crystal; symmetry; case; theory; electronic density of states near the Fermi level (within about 0.2 eV) [states/eV per atom]
Ag2Cu5; I4/mmm; (101) surface, 8.2 Å film; DFT-LDA; 0.298
AuAg4; R-3m; (10-11) surface, 4.9 Å film; HSE12s; 0.253
monoclinic Pt5Cu intermetallic; C2/m; (110) slab, 5.3 Å film; HSEsol; 0.788
monoclinic HfPdSi (hafnium palladium silicide); P21/m; (010) slab, 7.8 Å film; rev-vdW-DF2; 0.539